According to LDA, a SnGe<sub>4</sub>(110) slab in I4<sub>1</sub>/a, no. 88 (9.8 Å film, hydrogen-capped) has an E<sub>vac</sub> − E<sub>CBM</sub> of 3.3 eV.
According to LDA, a two-dimensional (2D) nanosheet of W<sub>2</sub>S<sub>2</sub>SeTe in Cm, no. 8 (2 layers) (remark: doubtful) has an E<sub>vac</sub> − E<sub>CBM</sub> of 5.2 eV.
According to r²SCAN, an In<sub>2</sub>SrI<sub>4</sub>(100) slab in C2/m, no. 12 (12.2 Å film) has an E<sub>vac</sub> − E<sub>CBM</sub> of 3.1 eV.
According to HSE06+D3, a two-dimensional (2D) nanosheet of Zr<sub>3</sub>HfS<sub>8</sub> in R-3m, no. 166 (2 layers) has an E<sub>vac</sub> − E<sub>CBM</sub> of 5.2 eV.
According to SCAN, an Al<sub>3</sub>InN<sub>4</sub>(11-20) slab in R3m, no. 160 (8.0 Å film) has an E<sub>vac</sub> − E<sub>CBM</sub> of 3.8 eV.
At the LDA level, an AlTiLaGe<sub>2</sub>(100) slab in I-4m2, no. 119 (4.1 Å film) shows an E<sub>vac</sub> − E<sub>CBM</sub> of 4.4 eV.
According to r²SCAN, a NiCdF<sub>4</sub>(010) slab in Cmmm, no. 65 (10.4 Å film) has an E<sub>vac</sub> − E<sub>CBM</sub> of 4.9 eV.
At the HISS+SOC level, a VSr<sub>2</sub>N<sub>3</sub>(001) slab in C2/c, no. 15 (6.1 Å film) shows an E<sub>vac</sub> − E<sub>CBM</sub> of 1.5 eV.
According to r²SCAN, an IrRaNaH<sub>6</sub>(110) slab in F-43m, no. 216 (5.6 Å film) has an E<sub>vac</sub> − E<sub>CBM</sub> of 0.9 eV.
At the GGA-PBEsol level, an Ag<sub>2</sub>NaCl<sub>3</sub>(100) slab in I4/mmm, no. 139 (5.8 Å film) shows an E<sub>vac</sub> − E<sub>CBM</sub> of 3.8 eV.
According to GGA-PBEsol, a KCs<sub>2</sub>I<sub>3</sub>(11-20) slab in P-3m1, no. 164 (7.9 Å film) has an E<sub>vac</sub> − E<sub>CBM</sub> of 1.7 eV.
At the r²SCAN level, a La<sub>2</sub>MgO<sub>4</sub>(110) slab in Cmce, no. 64 (5.0 Å film) shows an E<sub>vac</sub> − E<sub>CBM</sub> of 1.1 eV.